Calculated properties

Q: What does r2SCAN+rVV10 give for α-PbO2-type TiO2 with 4 Zn for Ti and 8 Ta for Ti in 12 formula units (lowest arrangement found, stress-free, space group P-1) (remark: not checked against measurements; the α-PbO2-type cell's phonons weren't tested)?
A: The shortest lattice constant is 4.692 Å, the middle lattice constant is 5.059 Å, the longest lattice constant is 5.690 Å, the volume per formula unit is 33.76 Å³ and the largest displacement from an ideal site is 0.16 Å.

Q: What does r2SCAN+rVV10 give for wurtzite CaO with 4 Zn for Ca in 16 formula units (one quasi-random cell, stress-free, space group P1) (remark: not checked against measurements; the wurtzite cell's phonons weren't tested)?
A: The shortest lattice constant is 3.797 Å, the middle lattice constant is 3.826 Å, the longest lattice constant is 4.766 Å, the volume per formula unit is 29.81 Å³ and the largest displacement from an ideal site is 0.73 Å.

Task: estimate the r2SCAN+rVV10 result for Bi/Ta co-substituted anatase TiO₂ with 1 Bi and 1 Ta on the Ti sublattice per 16 f.u. (space group P1, fully optimized lattice, most stable atomic arrangement found) (remark: not checked against measurements).
Answer: shortest lattice constant 3.783 Å, middle lattice constant 3.812 Å, longest lattice constant 9.893 Å, volume per formula unit 35.67 Å³ and largest displacement from an ideal site 0.67 Å